DFT results

RPBE+D3+SOC predicts that GaAl<sub>2</sub>P<sub>3</sub> [P-3m1, No. 164] has a density of states N(E) averaged over approximately E<sub>F</sub> ± 0.4 eV of 0.355 states/eV per atom.
MS2 gives ReSSe [R3m, No. 160] a density of states N(E) averaged over approximately E<sub>F</sub> ± 0.2 eV of 0.678 states/eV per atom and a ⟨v<sub>F</sub>⟩ of 3.585 10⁵ m/s.